r2SCAN+rVV10 run on amorphous As–Te–S (5 at.% As, 58 at.% Te and 37 at.% S) (remark: a learned potential made the glass) finished: average Born effective charge of As = 2.10 e, average Born effective charge of S = -1.28 e, average Born effective charge of Te = 0.64 e
r2SCAN+rVV10 run on amorphous HfAlOx (Hf:Al = 55:45) (remark: a learned potential made the glass) finished: average Born effective charge of Al = 2.99 e, average Born effective charge of Hf = 4.84 e, average Born effective charge of O = -2.25 e
r2SCAN+rVV10 run on amorphous Ta39Zr38Hf23 oxide (remark: a learned potential made the glass) finished: average Born effective charge of Hf = 5.22 e, average Born effective charge of O = -2.53 e, average Born effective charge of Ta = 6.04 e, average Born effective charge of Zr = 5.27 e
r2SCAN+rVV10 run on amorphous HfYSiOx (Hf:Y:Si = 60:34:6) (remark: a learned potential made the glass) finished: average Born effective charge of Hf = 4.84 e, average Born effective charge of O = -2.42 e, average Born effective charge of Si = 3.40 e, average Born effective charge of Y = 3.87 e
r2SCAN+rVV10 run on amorphous AlNaSiZrOx (Al:Na:Si:Zr = 36:31:17:16) (remark: a learned potential made the glass) finished: average Born effective charge of Al = 2.64 e, average Born effective charge of Na = 1.10 e, average Born effective charge of O = -1.84 e, average Born effective charge of Si = 3.06 e, average Born effective charge of Zr = 4.29 e
r2SCAN+rVV10 run on amorphous SnZnSiInOx (Sn:Zn:Si:In = 44:30:14:12) (remark: a learned potential made the glass) finished: average Born effective charge of In = 3.34 e, average Born effective charge of O = -1.99 e, average Born effective charge of Si = 3.29 e, average Born effective charge of Sn = 3.98 e, average Born effective charge of Zn = 2.18 e
r2SCAN+rVV10 run on amorphous HfZrTaAlOx (Hf:Zr:Ta:Al = 47:28:13:12) (remark: a learned potential made the glass) finished: average Born effective charge of Al = 3.16 e, average Born effective charge of Hf = 4.99 e, average Born effective charge of O = -2.45 e, average Born effective charge of Ta = 5.89 e, average Born effective charge of Zr = 5.12 e
r2SCAN+rVV10 run on amorphous Al-Si-O-N (cation ratio Al:Si = 63:37, N/(N+O) = 0.11) (remark: a learned potential made the glass) finished: average Born effective charge of Al = 2.78 e, average Born effective charge of N = -2.10 e, average Born effective charge of O = -1.80 e, average Born effective charge of Si = 3.16 e
r2SCAN+rVV10 run on amorphous AlZrOx (Al:Zr = 53:47) (remark: a learned potential made the glass) finished: average Born effective charge of Al = 3.00 e, average Born effective charge of O = -2.24 e, average Born effective charge of Zr = 4.91 e
r2SCAN+rVV10 run on amorphous Sb–Te–Se (36 at.% Sb, 31 at.% Te and 33 at.% Se) (remark: a learned potential made the glass) finished: average Born effective charge of Sb = 3.38 e, average Born effective charge of Se = -2.35 e, average Born effective charge of Te = -1.43 e
r2SCAN+rVV10 run on amorphous As–Te–Se–S (16 at.% As, 10 at.% Te, 48 at.% Se and 26 at.% S) (remark: a learned potential made the glass) finished: average Born effective charge of As = 1.76 e, average Born effective charge of S = -0.79 e, average Born effective charge of Se = -0.33 e, average Born effective charge of Te = 0.89 e
r2SCAN+rVV10 run on amorphous Si-O-N (N/(N+O) = 0.59) (remark: a learned potential made the glass) finished: average Born effective charge of N = -2.26 e, average Born effective charge of O = -1.88 e, average Born effective charge of Si = 3.25 e
r2SCAN+rVV10 run on amorphous HfSiScOx (Hf:Si:Sc = 56:29:15) (remark: a learned potential made the glass) finished: average Born effective charge of Hf = 4.80 e, average Born effective charge of O = -2.21 e, average Born effective charge of Sc = 3.75 e, average Born effective charge of Si = 3.49 e
r2SCAN+rVV10 run on amorphous As–Te–Se (24 at.% As, 8 at.% Te and 68 at.% Se) (remark: a learned potential made the glass) finished: average Born effective charge of As = 1.79 e, average Born effective charge of Se = -0.77 e, average Born effective charge of Te = 1.00 e
r2SCAN+rVV10 run on amorphous Ga-In-Zn-O (cation ratio Ga:In:Zn = 39:39:22) (remark: a learned potential made the glass) finished: average Born effective charge of Ga = 2.89 e, average Born effective charge of In = 3.23 e, average Born effective charge of O = -2.06 e, average Born effective charge of Zn = 2.16 e
r2SCAN+rVV10 run on amorphous As11Ge11Se62Te16 (remark: a learned potential made the glass) finished: average Born effective charge of As = 1.82 e, average Born effective charge of Ge = 2.58 e, average Born effective charge of Se = -0.98 e, average Born effective charge of Te = 0.71 e